Relaxed structures from a DFT study of these cases:
- an O vacancy with added F near the interface of amorphous La2O3 on amorphous SiO2
- an O vacancy near the interface of amorphous La2O3 on amorphous SiO2

They can include metastable forms and reference structures, such as a clean host or a free molecule. Learned potentials proposed many of the starting structures, and made any amorphous part.

A periodic cell (FLa36O123Si35, charge +1), relaxed in r2SCAN:
195
Lattice="11 0 0 0 11 0 0 0 26.0342" pbc="T T T"
Si 1.37 3.871 0.07
O 5.653 8.129 0.224
O 0.893 8.208 0.264
La 1.299 0.805 0.463
O 7.378 10.857 0.501
O 9.926 0.435 0.843
La 8.727 2.985 0.802
O 0.128 3.26 0.921
O 2.744 3.357 0.852
La 10.341 6.428 0.859
O 2.998 10.351 1.031
La 2.814 7.205 1.301
O 6.102 3.362 1.57
O 8.845 4.955 2.242
O 5.377 10.698 2.325
La 7.19 9.045 2.364
O 1.008 6.137 2.5
O 9.443 8.269 2.567
La 6.528 5.416 2.796
O 1.232 0.684 2.948
O 8.608 2.073 2.938
O 4.151 5.904 2.891
La 9.997 0.024 3.319
La 2.711 4.103 3.264
La 6.377 1.593 3.436
O 2.682 8.373 3.385
La 3.234 10.642 3.383
O 6.43 7.584 4.04
O 7.805 10.435 4.149
La 0.177 7.481 4.206
O 3.735 2.267 4.258
La 9.556 3.946 4.304
O 6.88 4.073 4.527
O 0.95 3.997 4.827
La 4.056 7.251 4.887
O 10.319 1.657 5.034
O 10.312 9.417 5.333
La 1.551 1.736 5.547
O 9.579 6.112 5.511
O 3.669 5.069 5.573
O 6.38 1.506 5.751
La 8.127 8.488 5.798
O 2.74 10.641 5.823
O 1.793 7.422 6.066
La 5.341 3.515 6.225
La 8.571 0.98 6.396
La 1.604 5.203 6.855
F 5.345 8.068 6.883
La 1.247 9.503 7.106
O 7.522 10.227 7.451
O 1.713 2.801 7.617
O 8.824 3.07 7.552
La 5.091 10.474 7.791
O 10.64 0.273 7.931
La 8.806 5.606 7.889
O 8.902 7.875 7.972
O 6.234 4.869 8.105
O 5.113 1.844 8.366
O 10.981 5.203 8.579
O 2.975 9.673 8.599
O 2.97 5.342 8.881
La 10.694 2.588 9.032
La 4.894 6.739 9.162
La 9.263 9.82 9.223
La 7.1 2.907 9.295
La 3.264 2.861 9.389
O 5.534 9.076 9.659
O 8.893 1.366 10.07
O 8.514 4.596 10.159
La 1.21 5.936 10.48
O 0.258 8.764 10.568
O 1.175 3.593 10.677
O 2.547 1.149 10.838
La 2.622 9.743 10.858
O 3.241 7.258 11.102
O 6.109 6.559 11.193
O 4.171 3.779 11.523
O 8.507 9.829 11.478
O 6.544 2.396 11.598
La 6.371 8.871 11.743
La 8.036 5.343 12.185
La 8.556 1.152 12.287
Si 5.384 3.153 12.427
O 4.736 10.491 12.386
La 1.995 2.543 12.553
O 10.637 6.243 12.635
La 10.291 8.76 12.71
La 4.263 6.095 12.833
O 0.042 1.426 13.066
O 1.922 5.046 13.126
O 1.551 9.677 13.133
O 5.979 4.417 13.232
O 8.864 3.357 13.281
O 4.593 2.039 13.364
O 8.171 7.618 13.375
Si 4.718 0.428 13.677
Si 0.568 5.615 13.813
O 5.673 7.705 13.943
O 9.525 10.675 14.078
O 3.351 0.185 14.519
O 6.12 0.252 14.529
Si 10.628 0.766 14.506
Si 7.134 7.74 14.63
Si 2.071 10.177 14.565
O 10.783 4.485 14.688
Si 9.486 3.483 14.758
O 0.972 6.834 14.87
O 0.898 0.075 15.28
O 9.982 2.039 15.336
O 3.524 6.307 15.413
O 2.546 8.867 15.411
O 7.372 9.125 15.454
O 8.316 4.084 15.724
O 7.448 6.557 15.696
Si 2.237 7.328 15.749
Si 6.705 10.521 15.877
O 5.67 4.733 16.188
Si 7.263 5.121 16.386
O 7.789 0.449 16.647
Si 4.252 5.376 16.599
O 5.446 10.278 16.868
O 3.134 4.258 16.951
O 2.081 7.26 17.361
O 0.97 2.865 17.733
O 4.494 6.383 17.842
Si 8.266 1.166 18.014
O 7.615 5.177 17.979
O 9.877 1.328 18.126
O 7.561 2.613 18.186
Si 2.381 3.513 18.178
Si 3.343 7.399 18.392
Si 5.173 9.874 18.404
O 3.904 8.892 18.462
O 3.4 2.363 18.662
Si 10.753 2.537 18.761
O 9.77 3.824 18.925
Si 8.149 3.952 18.896
O 6.508 9.147 19.017
O 4.817 0.202 19.259
O 7.814 0.349 19.322
O 1.961 4.544 19.366
Si 3.756 1.278 19.803
O 2.908 6.923 19.847
Si 7.582 9.91 19.972
O 0.376 2.162 20.22
O 9.033 9.218 20.2
O 2.42 0.502 20.282
O 7.623 4.083 20.419
Si 2.517 5.516 20.527
O 4.401 2.122 21.036
Si 1.095 0.991 21.091
O 3.831 4.776 21.096
O 0.32 8.206 21.143
O 0.02 10.801 21.192
Si 10.238 9.399 21.291
O 6.816 10.112 21.377
O 1.49 5.937 21.719
Si 4.393 3.497 21.883
Si 7.447 3.834 21.995
Si 1.329 7.496 22.196
O 2.846 8.129 22.197
O 5.872 3.849 22.39
O 1.64 1.527 22.525
O 8.028 2.391 22.486
O 9.525 9.345 22.732
O 8.125 5.028 22.832
Si 6.309 10.09 22.873
O 4.746 9.714 23.094
O 3.509 3.3 23.232
Si 3.853 8.386 23.413
O 6.41 0.55 23.564
O 0.793 7.786 23.694
O 7.155 9.018 23.742
Si 2.459 2.148 23.781
O 4.889 7.207 23.775
Si 7.577 1.665 23.875
Si 8.737 8.693 23.952
O 8.967 7.119 24.118
Si 8.267 5.661 24.309
O 8.841 0.883 24.547
O 1.363 2.921 24.714
O 0.925 10.362 24.701
O 3.37 1.273 24.798
O 3.003 8.678 24.779
O 6.992 2.696 24.943
Si 1.297 8.84 24.878
O 6.808 5.929 25.017
O 9.161 4.865 25.346
Si 5.477 6.848 25.272
O 9.185 9.335 25.363
La 4.887 3.553 25.71
O 1.351 5.443 25.881
Si 8.832 10.857 25.85
O 4.465 5.818 25.988
La 4.878 10.512 25.979

A periodic cell (FLa36O123Si35, charge +3), relaxed in r2SCAN:
195
Lattice="11 0 0 0 11 0 0 0 26.0342" pbc="T T T"
Si 1.46 3.821 0.063
O 4.646 5.792 0.14
O 0.919 8.124 0.33
O 5.774 8.131 0.289
La 1.365 0.779 0.453
O 7.424 10.867 0.536
La 8.724 2.931 0.736
La 10.495 6.191 0.736
O 9.976 0.454 0.822
O 2.796 3.237 0.841
O 0.151 3.426 0.941
O 3.078 10.367 1.091
La 2.877 7.152 1.35
O 6.114 3.312 1.542
O 8.84 5.011 2.135
La 7.241 9.081 2.384
O 5.449 10.66 2.443
O 1.02 6.105 2.543
La 6.518 5.377 2.681
O 1.313 0.823 2.946
O 8.618 2.071 2.871
O 9.492 8.586 2.925
O 4.17 5.84 2.962
La 10.067 0.05 3.303
La 2.783 3.935 3.252
La 6.373 1.645 3.435
O 2.744 8.35 3.422
La 3.248 10.663 3.424
O 6.466 7.594 4.029
La 9.708 3.972 4.146
O 3.944 2.199 4.165
La 0.286 7.605 4.162
O 7.911 10.45 4.432
O 6.914 4.058 4.486
O 1.059 3.767 4.792
La 4.098 7.191 4.896
O 10.212 1.733 5.046
O 0.293 9.836 5.142
La 1.396 1.593 5.632
O 3.632 5.033 5.625
O 10.025 5.873 5.593
La 7.84 8.59 5.844
O 6.261 1.416 5.866
O 1.889 7.438 6.124
O 3.095 10.704 6.101
La 5.369 3.608 6.201
La 8.535 1.087 6.423
La 1.47 5.169 6.738
F 5.543 8.157 6.81
La 1.397 9.463 7.062
La 5.133 10.875 7.393
O 7.473 10.299 7.53
O 1.627 2.808 7.613
O 8.747 3.163 7.592
O 9.115 8.02 7.737
O 10.706 0.306 7.85
La 8.875 5.684 7.801
O 6.179 5.014 8.065
O 5.069 2.038 8.31
O 10.946 5.203 8.589
O 3.544 9.134 8.716
O 2.901 5.363 8.88
La 10.66 2.654 9.053
La 4.726 6.738 9.08
La 9.37 9.892 9.178
La 7.069 3.066 9.302
La 3.194 2.932 9.366
O 4.746 9.37 9.56
O 8.883 1.406 10.042
O 8.477 4.735 10.142
La 1.16 5.958 10.492
O 0.273 8.872 10.54
O 1.139 3.619 10.687
O 2.485 1.126 10.773
La 2.58 9.788 10.982
O 6.054 6.723 11.09
O 3.157 7.263 11.144
O 8.412 9.813 11.39
O 4.121 3.798 11.506
O 6.507 2.425 11.568
La 6.321 8.872 11.782
La 8.509 1.183 12.25
La 8.018 5.398 12.194
Si 5.348 3.18 12.401
O 4.71 10.505 12.408
La 1.96 2.56 12.551
O 10.594 6.296 12.648
La 10.234 8.797 12.697
La 4.184 6.109 12.854
O 0.024 1.423 13.033
O 1.867 5.063 13.117
O 1.526 9.679 13.14
O 8.845 3.386 13.222
O 5.947 4.471 13.163
O 4.571 2.065 13.347
O 8.095 7.694 13.328
Si 4.689 0.459 13.701
Si 0.525 5.646 13.825
O 5.635 7.763 13.888
O 9.48 10.686 14.015
O 3.294 0.226 14.501
Si 10.583 0.774 14.473
O 6.08 0.275 14.554
Si 7.085 7.77 14.622
Si 2.033 10.193 14.583
Si 9.437 3.497 14.721
O 10.728 4.507 14.672
O 0.944 6.854 14.88
O 0.833 0.073 15.263
O 9.919 2.043 15.282
O 3.493 6.328 15.414
O 2.519 8.887 15.415
O 7.328 9.138 15.449
O 7.4 6.546 15.628
O 8.248 4.079 15.664
Si 2.208 7.348 15.771
Si 6.661 10.53 15.906
O 5.622 4.745 16.157
Si 7.215 5.117 16.358
Si 4.209 5.38 16.605
O 7.757 0.425 16.685
O 3.09 4.263 16.94
O 5.392 10.264 16.867
O 2.06 7.282 17.377
O 0.945 2.866 17.735
O 7.588 5.16 17.941
O 4.46 6.376 17.851
Si 8.247 1.149 18.049
O 9.857 1.329 18.115
O 7.528 2.593 18.195
Si 2.36 3.504 18.178
Si 3.32 7.398 18.42
Si 5.163 9.867 18.418
O 3.898 8.883 18.503
O 3.394 2.356 18.641
Si 10.727 2.536 18.764
O 9.735 3.818 18.927
Si 8.114 3.944 18.884
O 6.524 9.15 18.985
O 4.822 0.202 19.265
O 7.835 0.333 19.374
O 1.958 4.525 19.379
Si 3.748 1.277 19.788
O 2.875 6.915 19.868
Si 7.589 9.873 19.983
O 0.354 2.156 20.221
O 9.037 9.176 20.236
O 2.409 0.502 20.262
O 7.568 4.085 20.402
Si 2.504 5.498 20.541
O 4.383 2.121 21.029
Si 1.083 0.978 21.073
O 3.831 4.778 21.113
O 0.358 8.196 21.202
O 0.014 10.785 21.179
Si 10.255 9.375 21.311
O 6.785 10.009 21.38
O 1.484 5.899 21.747
Si 4.382 3.487 21.883
Si 7.425 3.833 21.979
Si 1.35 7.452 22.244
O 2.887 8.046 22.282
O 5.858 3.823 22.421
O 1.631 1.491 22.521
O 8.028 2.397 22.479
O 8.096 5.053 22.791
O 9.566 9.332 22.77
Si 6.336 10.008 22.892
O 3.498 3.276 23.239
O 4.784 9.634 23.205
Si 3.886 8.302 23.501
O 6.453 0.484 23.553
Si 7.59 1.63 23.845
Si 2.467 2.097 23.763
O 0.822 7.72 23.756
O 7.199 8.947 23.76
O 4.918 7.125 23.894
Si 8.786 8.657 23.979
O 9.049 7.084 24.159
Si 8.323 5.629 24.275
O 8.86 0.877 24.548
O 1.374 2.849 24.737
O 3.391 1.216 24.771
O 0.966 10.287 24.772
O 6.979 2.636 24.932
O 3.035 8.602 24.872
Si 1.327 8.763 24.941
O 6.91 5.905 25.072
O 9.24 4.75 25.228
Si 5.59 6.827 25.364
O 9.203 9.318 25.398
La 4.913 3.537 25.634
Si 8.87 10.852 25.849
O 1.567 5.394 25.856
La 4.925 10.498 25.98

A periodic cell (FLa36O123Si35, charge +4, net moment 1 μB), relaxed in r2SCAN:
195
Lattice="11 0 0 0 11 0 0 0 26.0342" pbc="T T T"
O 1.303 5.431 0.224
Si 1.382 3.817 0.296
O 5.673 8.065 0.266
O 0.966 8.196 0.306
La 1.382 0.735 0.481
O 7.426 10.859 0.585
La 8.808 2.986 0.661
La 10.188 6.649 0.733
O 10.003 0.406 0.8
O 2.802 3.329 0.971
O 3.074 10.314 1.099
O 0.18 3.154 1.156
La 2.901 7.167 1.304
O 5.998 3.325 1.633
O 8.845 5.04 2.086
La 7.196 8.97 2.336
O 5.435 10.576 2.365
O 0.903 5.988 2.496
O 9.5 8.292 2.511
O 8.716 2.073 2.772
La 6.637 5.291 2.873
O 4.211 5.861 2.908
O 1.34 0.625 3.098
La 10.044 0.008 3.234
La 6.499 1.537 3.292
La 3.066 3.864 3.351
O 2.687 8.275 3.411
La 3.317 10.557 3.466
La 10.017 3.909 3.912
O 6.525 7.534 4.075
La 0.248 7.518 4.172
O 7.918 10.45 4.183
O 4.145 2.05 4.339
O 6.969 3.84 4.558
O 1.253 3.665 4.748
La 4.124 7.171 4.901
O 10.236 1.682 4.967
O 10.583 9.366 5.29
O 10.153 5.761 5.469
O 5.93 1.131 5.632
O 3.765 4.971 5.558
La 1.372 1.501 5.746
La 7.987 8.669 5.845
O 1.878 7.365 6.053
O 2.85 10.555 6.062
La 5.431 3.524 6.283
La 8.565 1.162 6.383
La 1.522 5.105 6.745
F 5.515 8.211 6.772
La 1.303 9.265 7.184
O 7.472 10.376 7.404
O 1.661 2.79 7.641
O 8.701 3.101 7.6
La 5.011 10.639 7.55
O 10.623 0.401 7.679
La 8.844 5.624 7.801
O 8.998 7.966 7.813
O 6.235 4.941 8.062
O 5.144 1.939 8.268
O 10.959 5.168 8.533
O 3.194 9.136 8.592
O 2.922 5.36 8.829
La 10.669 2.681 9.091
La 4.735 6.819 9.146
La 9.342 9.933 9.189
La 3.262 2.919 9.374
La 7.076 3.021 9.375
O 5.126 9.295 9.682
O 8.92 1.394 10.057
O 8.534 4.696 10.122
O 0.278 8.972 10.403
La 1.214 5.932 10.476
O 2.55 1.14 10.736
O 1.196 3.61 10.66
La 2.677 9.786 10.915
O 6.082 6.691 11.117
O 3.19 7.23 11.108
O 8.474 9.829 11.373
O 4.173 3.785 11.495
O 6.526 2.374 11.612
La 6.351 8.907 11.772
La 8.049 5.426 12.191
La 8.544 1.184 12.293
Si 5.378 3.17 12.424
O 4.723 10.521 12.415
La 2.007 2.549 12.554
O 10.638 6.305 12.6
La 10.284 8.815 12.655
La 4.243 6.112 12.867
O 0.066 1.431 13.032
O 1.898 5.056 13.075
O 1.561 9.683 13.094
O 8.859 3.401 13.216
O 5.989 4.465 13.165
O 8.159 7.713 13.342
O 4.574 2.078 13.371
Si 4.702 0.465 13.712
Si 0.559 5.646 13.787
O 5.68 7.758 13.882
O 9.518 10.684 13.996
O 3.301 0.234 14.498
Si 10.62 0.772 14.471
O 6.091 0.285 14.562
O 10.761 4.509 14.634
Si 7.128 7.788 14.623
Si 2.058 10.179 14.551
Si 9.464 3.509 14.714
O 0.976 6.852 14.84
O 0.856 0.045 15.25
O 9.945 2.047 15.264
O 3.513 6.305 15.404
O 2.561 8.869 15.367
O 7.332 9.155 15.464
O 7.438 6.56 15.625
O 8.291 4.1 15.669
Si 2.233 7.338 15.744
Si 6.685 10.557 15.919
O 5.654 4.757 16.155
Si 7.247 5.137 16.358
O 7.807 0.468 16.641
Si 4.236 5.377 16.609
O 5.442 10.339 16.925
O 3.13 4.251 16.962
O 2.072 7.285 17.349
O 0.944 2.901 17.756
O 4.473 6.391 17.843
O 7.603 5.199 17.945
Si 8.259 1.196 18.016
O 9.866 1.367 18.135
O 7.54 2.638 18.16
Si 2.369 3.517 18.196
Si 3.329 7.417 18.394
O 3.893 8.907 18.459
Si 5.151 9.902 18.455
O 3.365 2.352 18.694
Si 10.728 2.579 18.787
Si 8.114 3.976 18.884
O 9.732 3.856 18.953
O 6.486 9.173 19.069
O 4.771 0.203 19.341
O 7.793 0.38 19.321
O 1.972 4.554 19.385
Si 3.718 1.298 19.861
O 2.883 6.95 19.85
Si 7.578 9.948 19.989
O 9.03 9.264 20.234
O 0.342 2.211 20.255
O 2.387 0.552 20.4
O 7.542 4.086 20.402
Si 2.505 5.542 20.535
O 4.363 2.164 21.086
Si 1.046 1.063 21.16
O 3.818 4.829 21.151
O 0.328 8.267 21.195
Si 10.23 9.448 21.323
O 10.98 10.867 21.282
O 6.836 10.171 21.414
O 1.466 5.955 21.725
Si 4.361 3.538 21.922
Si 7.404 3.839 21.977
Si 1.326 7.505 22.21
O 2.851 8.122 22.231
O 8.002 2.402 22.49
O 5.846 3.855 22.455
O 1.54 1.635 22.616
O 8.104 5.038 22.804
O 9.519 9.35 22.771
Si 6.293 10.126 22.886
O 4.738 9.731 23.128
O 3.477 3.356 23.292
Si 3.885 8.371 23.415
O 6.365 0.578 23.617
O 0.819 7.743 23.745
Si 2.405 2.231 23.844
O 4.959 7.218 23.768
O 7.135 9.076 23.796
Si 7.561 1.672 23.87
Si 8.708 8.707 23.963
O 8.918 7.13 24.162
Si 8.263 5.641 24.278
O 8.814 0.873 24.565
O 0.989 10.33 24.736
O 3.057 8.63 24.817
O 3.317 1.324 24.853
O 1.359 3.018 24.86
Si 1.355 8.807 24.895
O 7.016 2.709 24.966
O 6.818 5.859 25.057
O 9.239 4.88 25.28
Si 5.497 6.812 25.264
O 9.178 9.303 25.403
La 4.895 3.54 25.655
O 4.421 5.801 25.925
Si 8.853 10.845 25.862
La 4.91 10.467 25.965

A periodic cell (FLa36O123Si35, net moment 1 μB), relaxed in r2SCAN:
195
Lattice="11 0 0 0 11 0 0 0 26.0342" pbc="T T T"
O 4.564 5.749 0.001
Si 1.351 3.889 0.057
La 4.882 10.437 0.081
O 5.725 8.078 0.277
O 0.92 8.187 0.36
La 1.326 0.87 0.469
O 7.396 10.825 0.583
O 9.962 0.415 0.82
La 8.709 2.971 0.779
O 2.721 3.353 0.82
O 0.108 3.285 0.898
La 10.301 6.42 0.93
O 3.007 10.467 1.103
La 2.786 6.974 1.358
O 6.102 3.234 1.524
O 8.764 4.952 2.199
La 7.223 8.95 2.433
O 5.383 10.516 2.464
O 0.883 6.076 2.605
O 9.495 8.255 2.618
O 8.599 2.013 2.85
La 6.45 5.279 2.761
O 1.3 0.974 2.921
O 4.074 5.68 2.911
La 10.065 0.042 3.296
La 2.669 3.732 3.329
La 6.353 1.504 3.442
O 2.731 8.245 3.357
La 3.091 10.594 3.513
O 6.395 7.475 4.032
O 4.082 2.17 4.09
La 0.198 7.548 4.241
La 9.588 3.868 4.282
O 7.949 10.231 4.374
O 6.925 4.004 4.519
O 0.971 3.585 4.91
La 4.001 7.076 4.863
O 0.44 9.859 4.865
O 10.062 1.596 5.071
O 3.57 4.874 5.564
O 10.009 5.759 5.627
O 6.335 1.395 5.798
La 1.193 1.427 5.877
La 7.671 8.563 5.976
O 3.079 10.639 5.97
O 1.876 7.313 6.07
La 5.325 3.461 6.178
La 8.473 1.019 6.577
La 1.464 5.074 6.766
F 5.289 8.104 6.829
La 1.232 9.336 7.089
O 9.489 8.171 7.341
O 8.768 3.211 7.504
O 7.377 10.153 7.583
O 10.656 0.254 7.689
O 1.511 2.776 7.748
La 4.834 10.622 7.662
La 8.898 5.735 7.819
O 6.257 4.976 8.04
O 4.998 1.977 8.284
O 10.934 5.26 8.606
O 2.768 9.983 8.617
O 2.903 5.34 8.858
La 4.826 6.704 9.149
La 10.55 2.817 9.187
La 7.024 3.028 9.227
La 9.381 9.768 9.162
La 3.16 2.904 9.423
O 5.143 9.054 9.719
O 8.804 1.362 9.914
O 8.632 4.473 10.113
La 1.189 6.037 10.49
O 0.247 8.745 10.461
O 1.142 3.655 10.75
La 2.791 9.784 10.851
O 2.627 1.203 10.963
O 3.163 7.24 11.116
O 6.018 6.495 11.167
O 8.526 9.918 11.408
O 6.524 2.487 11.529
O 4.141 3.831 11.546
La 6.423 8.833 11.583
La 8.052 5.402 12.071
La 8.505 1.18 12.173
Si 5.385 3.214 12.414
O 4.914 10.546 12.355
La 2.002 2.579 12.62
O 10.68 6.285 12.65
La 10.269 8.779 12.61
La 4.253 6.12 12.839
O 10.978 1.467 12.952
O 1.556 9.661 13.069
O 8.84 3.411 13.218
O 5.993 4.466 13.224
O 1.939 5.059 13.223
O 8.183 7.636 13.342
O 4.644 2.079 13.365
Si 4.779 0.465 13.649
Si 0.57 5.646 13.85
O 5.68 7.77 13.867
O 9.498 10.698 14.005
O 3.366 0.185 14.409
Si 10.59 0.805 14.398
Si 2.062 10.209 14.484
O 6.122 0.317 14.59
Si 7.129 7.771 14.576
Si 9.443 3.515 14.701
O 10.735 4.525 14.693
O 0.955 6.853 14.93
O 0.903 0.163 15.152
O 9.949 2.063 15.258
O 3.531 6.398 15.446
O 2.497 8.935 15.407
O 7.373 9.137 15.432
O 8.269 4.085 15.688
O 7.409 6.577 15.653
Si 2.222 7.395 15.769
Si 6.709 10.521 15.886
O 5.636 4.771 16.197
Si 7.239 5.142 16.35
Si 4.234 5.439 16.615
O 7.798 0.411 16.695
O 5.448 10.25 16.874
O 3.101 4.331 16.959
O 2.08 7.344 17.386
O 0.971 2.903 17.737
O 7.606 5.181 17.948
O 4.477 6.418 17.883
Si 8.279 1.166 18.033
O 9.889 1.348 18.112
O 7.56 2.609 18.177
Si 2.376 3.559 18.183
Si 3.332 7.445 18.427
Si 5.189 9.899 18.422
O 3.917 8.927 18.534
O 3.41 2.407 18.637
Si 10.75 2.562 18.754
O 9.76 3.843 18.913
Si 8.137 3.96 18.873
O 6.529 9.188 19.042
O 4.84 0.255 19.24
O 7.863 0.376 19.374
O 1.96 4.562 19.397
Si 3.769 1.324 19.778
O 2.866 6.962 19.872
Si 7.593 9.939 20.017
O 0.367 2.18 20.215
O 2.433 0.547 20.257
O 9.032 9.223 20.263
O 7.615 4.074 20.402
Si 2.511 5.546 20.553
O 4.407 2.171 21.01
Si 1.105 1.013 21.076
O 3.852 4.83 21.097
O 0.316 8.207 21.232
O 0.051 10.804 21.172
Si 10.25 9.419 21.34
O 6.795 10.137 21.405
O 1.491 5.937 21.761
Si 4.402 3.537 21.872
Si 7.459 3.812 21.982
Si 1.327 7.487 22.277
O 2.848 8.108 22.274
O 5.885 3.862 22.384
O 1.641 1.544 22.513
O 8.017 2.352 22.462
O 8.17 4.988 22.812
O 9.548 9.428 22.786
Si 6.293 10.09 22.907
O 4.741 9.693 23.138
O 3.502 3.331 23.206
Si 3.859 8.367 23.488
O 6.38 0.552 23.592
O 7.164 9.02 23.747
Si 2.454 2.182 23.767
O 4.896 7.186 23.837
O 0.812 7.759 23.783
Si 7.571 1.648 23.868
O 8.994 7.123 24.011
Si 8.747 8.698 23.957
Si 8.324 5.66 24.274
O 8.804 0.839 24.564
O 1.35 2.974 24.677
O 3.364 1.317 24.786
O 0.953 10.331 24.757
O 7.014 2.72 24.906
O 3.03 8.653 24.869
O 6.877 5.941 24.991
Si 1.318 8.816 24.976
O 9.226 4.884 25.315
Si 5.536 6.812 25.31
O 9.162 9.293 25.401
La 4.874 3.467 25.694
O 1.355 5.466 25.913
Si 8.83 10.827 25.884

A periodic cell (FLa36O123Si35, charge +2, net moment 1 μB), relaxed in r2SCAN:
195
Lattice="11 0 0 0 11 0 0 0 26.0342" pbc="T T T"
Si 1.424 3.845 0.061
O 4.625 5.77 0.09
O 0.923 8.138 0.345
O 5.757 8.109 0.285
La 1.349 0.814 0.473
O 7.414 10.848 0.553
La 8.715 2.936 0.741
O 9.97 0.443 0.82
O 2.77 3.278 0.835
La 10.439 6.248 0.782
O 0.134 3.393 0.935
O 3.052 10.418 1.111
La 2.854 7.074 1.353
O 6.125 3.277 1.53
O 8.811 5.003 2.145
La 7.23 9.024 2.391
O 5.428 10.593 2.449
O 0.974 6.08 2.551
La 6.498 5.322 2.717
O 8.618 2.052 2.848
O 9.498 8.537 2.829
O 4.136 5.763 2.939
O 1.301 0.87 2.955
La 10.051 0.03 3.302
La 2.744 3.828 3.291
La 6.367 1.577 3.442
O 2.756 8.31 3.397
La 3.204 10.658 3.467
O 6.446 7.538 4.032
O 4.024 2.137 4.06
La 9.682 3.929 4.162
La 0.264 7.594 4.163
O 7.902 10.393 4.416
O 6.937 4.016 4.509
O 1.015 3.668 4.833
La 4.065 7.123 4.874
O 10.112 1.681 5.062
O 0.344 9.84 5.065
O 3.602 4.936 5.583
O 10.026 5.832 5.592
La 1.258 1.49 5.755
O 6.233 1.389 5.863
La 7.761 8.59 5.887
O 1.879 7.37 6.056
O 3.071 10.711 6.125
La 5.367 3.558 6.212
La 8.452 1.083 6.469
La 1.448 5.128 6.724
F 5.46 8.163 6.796
La 1.413 9.373 7.087
O 7.429 10.256 7.54
O 8.728 3.176 7.59
La 5.041 10.761 7.564
O 1.592 2.805 7.658
O 9.146 8.03 7.694
O 10.718 0.32 7.8
La 8.856 5.681 7.781
O 6.197 5.009 8.042
O 5.065 2.016 8.337
O 10.928 5.21 8.58
O 3.217 9.141 8.612
O 2.882 5.406 8.865
La 10.634 2.704 9.084
La 4.691 6.859 9.114
La 9.396 9.891 9.162
La 7.041 3.097 9.308
La 3.2 2.978 9.362
O 5.107 9.311 9.733
O 8.871 1.401 10.014
O 8.505 4.724 10.143
La 1.162 6.004 10.463
O 0.273 8.835 10.507
O 1.147 3.648 10.691
O 2.531 1.157 10.763
La 2.689 9.791 10.911
O 6.06 6.693 11.114
O 3.174 7.271 11.135
O 8.482 9.827 11.378
O 4.144 3.805 11.514
O 6.518 2.426 11.579
La 6.348 8.908 11.738
La 8.521 1.183 12.227
La 8.024 5.415 12.186
Si 5.365 3.186 12.414
O 4.723 10.516 12.435
La 1.983 2.565 12.534
O 10.632 6.302 12.631
La 10.28 8.808 12.668
La 4.224 6.122 12.84
O 0.028 1.443 13.014
O 1.901 5.061 13.135
O 1.57 9.705 13.104
O 8.849 3.392 13.218
O 5.969 4.47 13.182
O 8.153 7.684 13.34
O 4.583 2.078 13.365
Si 4.703 0.472 13.718
Si 0.55 5.649 13.814
O 5.669 7.755 13.888
O 9.488 10.702 14.003
O 3.314 0.241 14.528
Si 10.593 0.788 14.452
O 6.096 0.299 14.571
Si 7.12 7.776 14.608
Si 2.052 10.207 14.555
Si 9.449 3.507 14.711
O 10.736 4.521 14.663
O 0.958 6.857 14.878
O 0.845 0.082 15.236
O 9.941 2.056 15.277
O 3.512 6.347 15.416
O 2.522 8.9 15.401
O 7.354 9.148 15.439
O 7.425 6.565 15.643
O 8.265 4.088 15.667
Si 2.22 7.361 15.759
Si 6.687 10.534 15.901
O 5.639 4.762 16.165
Si 7.236 5.132 16.355
Si 4.226 5.401 16.603
O 7.785 0.427 16.683
O 3.106 4.284 16.945
O 5.424 10.265 16.875
O 2.071 7.299 17.369
O 0.958 2.884 17.737
O 7.603 5.169 17.944
O 4.471 6.394 17.855
Si 8.266 1.157 18.043
O 9.876 1.337 18.121
O 7.548 2.6 18.185
Si 2.373 3.524 18.178
Si 3.327 7.415 18.415
Si 5.175 9.878 18.422
O 3.905 8.9 18.502
O 3.402 2.37 18.639
Si 10.743 2.549 18.765
O 9.748 3.829 18.928
Si 8.128 3.95 18.881
O 6.524 9.159 19.013
O 4.83 0.218 19.262
O 7.844 0.345 19.367
O 1.968 4.54 19.383
Si 3.756 1.292 19.787
O 2.876 6.934 19.863
Si 7.591 9.896 19.996
O 0.368 2.169 20.223
O 9.037 9.194 20.246
O 2.419 0.515 20.262
O 7.58 4.077 20.399
Si 2.511 5.52 20.544
O 4.388 2.14 21.024
Si 1.094 0.991 21.077
O 3.838 4.8 21.114
O 0.345 8.204 21.214
O 0.025 10.796 21.177
Si 10.254 9.394 21.322
O 6.794 10.062 21.392
O 1.488 5.917 21.748
Si 4.386 3.505 21.883
Si 7.435 3.821 21.977
Si 1.344 7.468 22.257
O 2.876 8.068 22.282
O 5.866 3.833 22.41
O 1.638 1.503 22.523
O 8.023 2.375 22.468
O 8.123 5.027 22.791
O 9.561 9.37 22.776
Si 6.323 10.035 22.9
O 3.497 3.293 23.231
O 4.771 9.652 23.183
Si 3.879 8.323 23.5
O 6.426 0.505 23.573
Si 7.585 1.632 23.85
Si 2.465 2.121 23.771
O 0.821 7.738 23.768
O 7.189 8.968 23.755
O 4.913 7.142 23.874
Si 8.775 8.67 23.97
O 9.038 7.095 24.103
Si 8.328 5.637 24.267
O 8.841 0.86 24.553
O 1.364 2.882 24.723
O 3.387 1.251 24.783
O 0.966 10.303 24.782
O 6.995 2.667 24.916
O 3.038 8.619 24.877
O 6.907 5.919 25.043
Si 1.328 8.781 24.96
O 9.245 4.789 25.245
Si 5.577 6.817 25.344
O 9.19 9.306 25.401
La 4.903 3.503 25.657
O 1.498 5.418 25.86
Si 8.857 10.84 25.862
La 4.904 10.476 26.031
